Computed values

compound  space group  case  method  remark  result
Sr7Hf(BO3)6  R-3  (31-42) surface plane, terminated by 2 O over O and BO, from the bulk band edges  HSE06  -  ionization energy 6.63 eV
alpha-quartz SiO2  P3_221  S-on-O substitution next to a F interstitial defect  HSE06  -  (+/0) CTL above the VBM 2.30 eV; (+/0) CTL below the CBM 5.48 eV; (0/−) CTL above the VBM 3.71 eV; (0/−) CTL below the CBM 4.08 eV
MgMnIn4Se8  R3m  (01-12) surface plane, terminated by In over In2Se2  r²SCAN+rVV10  -  workfunction 4.96 eV
monoclinic HfO2  -  Ti_i diffusion, +2 charge state  RPA+ on HSE06's orbitals  If the spin changes on the way, to 2 unpaired electrons, the barrier in r2SCAN could be as low as 2.66 eV; If the spin changes on the way, to 2 unpaired electrons, the barrier in HSE06 could be as low as 2.61 eV; this method missed its lab check  migration energy along the [1 0 1] direction 2.99 eV
La3Ni2B2N3  I4/mmm  (101) surface plane, terminated by Ni over B and, on the other side, terminated by La over N and La  r2SCAN  -  average surface energy 1.58 J/m2; mean tensile surface stress averaged over in-plane directions 0.8 N/m
C1b MnPtSn  -  (100) surface plane, terminated by a half layer of Pt over MnSn  r2SCAN  -  workfunction 4.49 eV
BaLaPd4Sn2  P-6m2  (0001) surface plane, terminated by a half layer of Ba over Pd  r2SCAN  -  surface energy γ 0.75 J/m2
hexagonal GaN  -  In-on-Ga substitution next to a Li-on-Ga substitution  HSE06  -  pair binding energy (isolated defects minus complex) for Fermi level at the valence band maximum 0.06 eV; pair binding energy (isolated defects minus complex) for Fermi level in the middle of the gap 0.01 eV; pair binding energy (isolated defects minus complex) for Fermi level at the conduction band minimum 0.01 eV; pair binding energy (isolated defects minus complex) for neutral defects 0.03 eV
NiCrO4  Cmcm  (110) surface, ending in O over Cr and 2 O  r²SCAN+U  -  vertical relaxation of surface oxygen (negative towards the centre of the slab) -0.10 angstrom
NASICON-type SrMo2(PO4)3  -  -  r2SCAN  -  closest P–O contact distance 1.52 angstrom; closest Mo–O contact distance 2.03 angstrom; closest Sr–O contact distance 2.56 angstrom
SrVN2  P2_1/c  (001) surface plane, terminated by Sr over N, from the bulk band edges  HSE06  -  ionization energy 2.83 eV
Sr3Al2Si2  Immm  (011) surface, ending in Sr over Si  r2SCAN  -  workfunction 2.40 eV
CoBi3  P2_1/c  (010) surface plane, terminated by Bi over 2 Bi  r²SCAN+rVV10  -  μ_loc (topmost Co atoms) 0.63 μB
B2 TiIr  -  (100) surface plane, terminated by a half layer of Ir over Ti  r2SCAN  -  surface energy γ 2.22 J/m2
ZnInAsTe  R3m  Zn vacancy, Δμ at the growth limit of lowest defect ΔHf  r²SCAN+rVV10 with HSE06 band edges  -  defect formation energy at mid-gap 1.47 eV
zinc-blende GaSb  -  Sb vacancy  HSE06  v_Sb(-1) can rearrange into a lower defect; v_Sb(-2) can rearrange into a lower defect; v_Sb can rearrange into a lower defect; at or just beyond a band edge in HSE06  (−/2−) CTL above the VBM 0.83 eV; (−/2−) CTL below the CBM -0.07 eV